6-layer WSe2 multilayer stacked AbA BcB CaC AbA CaC BcB from the bottom up, stacking notation starts at the bottom, capitals mark anions | optB86b-vdW (remark: not checked against measurements) | lattice constant a (taken from the isolated layer and kept fixed): 3.297 Å | electrostatic potential offset between vacuum plateaus (top minus bottom): -50.6 mV | P_2D (out of plane, positive upward): -0.448 pC/m
bilayer of GaSe-type GaInS2 (S-Ga-In-S from the bottom) on PtSe2 sliding from AbC AccA to AbC BaaB stacking, stacking listed bottom to top, anions in uppercase, layers strained to a common in-plane lattice constant | optB86b-vdW (remark: not checked against measurements) | lattice const.: 3.717 Å | change in electrostatic potential difference across the slab (vacuum above minus vacuum below): -94.9 mV | magnitude of ΔP_2D/2 on switching (out-of-plane dipole per unit area): 0.420 pC/m
a bilayer of ZrSSe (Se-Zr-S from the bottom) on PtSe2 sliding from AbC AbC to AbC BcA stacking, sites lettered from the bottom, anions in capitals, strained to a common lattice | optB86b-vdW (remark: not checked against measurements) | lattice const.: 3.709 Å | change in electrostatic potential difference across the slab (vacuum above minus vacuum below): 4.6 mV | magnitude of ΔP_2D/2 on switching (out-of-plane dipole per unit area): 0.021 pC/m
WSSe homobilayer with atomic sequence Se-W-S-S-W-Se from the bottom, on the sliding pathway from AbA BcB to AbA CaC, +2% equibiaxial strain, bottom-up stacking notation, uppercase anions | LDA (remark: not checked against measurements) | lattice const. (fixed to the 1L value at this strain): 3.255 Å | change in electrostatic potential difference across the slab (vacuum above minus vacuum below): 206.0 mV | magnitude of ΔP_2D/2 on switching (out-of-plane dipole per unit area): 0.912 pC/m | energy barrier for interlayer sliding: 20.41 meV per unit cell | area-normalised energy barrier to interlayer sliding: 2.225 meV/Å^2 | maximum interlayer shear stress: 607 MPa
bilayer of GaSe-type GaInS2 (S-Ga-In-S from the bottom) on GaSe-type GaInS2 (S-In-Ga-S from the bottom) sliding from AbbA BccB to AbbA CaaC stacking, stacking notation starts at the bottom, capitals mark anions | LDA (remark: not checked against measurements) | lattice constant a (taken from the isolated layer and kept fixed): 3.660 Å | change in electrostatic potential difference across the slab (vacuum above minus vacuum below): 27.1 mV | magnitude of ΔP_2D/2 on switching (out-of-plane dipole per unit area): 0.120 pC/m | energy barrier for interlayer sliding: 18.12 meV per unit cell | area-normalised energy barrier to interlayer sliding: 1.561 meV/Å^2 | maximum interlayer shear stress: 380 MPa
parallel bilayer of boron phosphide sliding from Ab Bc to Ab Ca stacking, stacking notation starts at the bottom, capitals mark anions | LDA (remark: not checked against measurements) | lattice constant a (taken from the isolated layer and kept fixed): 3.181 Å | change in electrostatic potential difference across the slab (vacuum above minus vacuum below): -292.4 mV | magnitude of ΔP_2D/2 on switching (out-of-plane dipole per unit area): 1.294 pC/m | energy barrier for interlayer sliding: 12.32 meV per unit cell | area-normalised energy barrier to interlayer sliding: 1.405 meV/Å^2 | maximum interlayer shear stress: 383 MPa
SnSSe-on-HfSe2 bilayer, with the SnSSe layer ordered S-Sn-Se upward, going from AbC AcB to AbC BaC stacking by sliding, stacking listed bottom to top, anions in uppercase, layers strained to a common in-plane lattice constant | rev-vdW-DF2 (remark: not checked against measurements) | lattice const.: 3.746 Å
a bilayer of SnSSe (S-Sn-Se from the bottom) on ZrSe2 sliding from AbC AcB to AbC BaC stacking, sites lettered from the bottom, anions in capitals, strained to a common lattice | rev-vdW-DF2 (remark: not checked against measurements) | lattice const.: 3.763 Å
SnSSe (Se-Sn-S from the bottom) on SnSe2 bilayer as its top layer slides from the AbC AbC into the AbC BcA stacking, stacking listed bottom to top, anions in uppercase, layers strained to a common in-plane lattice constant | LDA (remark: not checked against measurements) | lattice const.: 3.732 Å | change in electrostatic potential difference across the slab (vacuum above minus vacuum below): 3.8 mV | magnitude of ΔP_2D/2 on switching (out-of-plane dipole per unit area): 0.017 pC/m | sliding energy barrier from AbC AbC stacking: 44.67 meV per unit cell | sliding energy barrier per unit area, starting from AbC AbC stacking: 3.702 meV/Å^2 | sliding energy barrier from AbC BcA stacking: 4.93 meV per unit cell
MoSSe homobilayer with atomic sequence Se-Mo-S-S-Mo-Se from the bottom, on the sliding pathway from AbA BcB to AbA CaC, out-of-plane pressure of 4 GPa, stacking labeled bottom to top, anions in uppercase | LDA (remark: not checked against measurements) | lattice constant a (taken from the isolated layer and kept fixed): 3.182 Å | change in electrostatic potential difference across the slab (vacuum above minus vacuum below): 307.2 mV | magnitude of ΔP_2D/2 on switching (out-of-plane dipole per unit area): 1.360 pC/m | energy barrier for interlayer sliding: 47.68 meV per unit cell | area-normalised energy barrier to interlayer sliding: 5.439 meV/Å^2 | maximum interlayer shear stress: 1488 MPa
a bilayer of GaSe-type GaInS2 (S-In-Ga-S from the bottom) on SnSe2 sliding from AbC AbbA to AbC BccB stacking, sites lettered from the bottom, anions in capitals, strained to a common lattice | r2SCAN+rVV10 (remark: not checked against measurements) | lattice const.: 3.759 Å | equi-biaxial in-plane strain ε_∥ in SnSe2: -1.48 % | biaxial strain of the GaSe-type GaInS2 (S-In-Ga-S from the bottom) layer: 1.34 % | magnitude of the electrostatic potential step across a lone GaSe-type GaInS2 layer on this lattice: 0.342 V | change in electrostatic potential difference across the slab (vacuum above minus vacuum below): -1.4 mV | magnitude of ΔP_2D/2 on switching (out-of-plane dipole per unit area): 0.006 pC/m
monolayer GaInSe2Te in the α-In2Se3 structure (bottom to top: Se-Ga-Te-In-Se), relaxation started from the polar configuration with the tetrahedral metal site below the octahedral one | r2SCAN (remark: not checked against measurements; another form is lower than the polar one) | lattice const.: 4.020 Å
6-layer stack of BN in Ab Bc Ca Bc Ca Bc stacking, stacking notation starts at the bottom, capitals mark anions | optB86b-vdW (remark: not checked against measurements) | lattice constant a (taken from the isolated layer and kept fixed): 2.510 Å | electrostatic potential offset between vacuum plateaus (top minus bottom): 145.7 mV | P_2D (out of plane, positive upward): 1.29 pC/m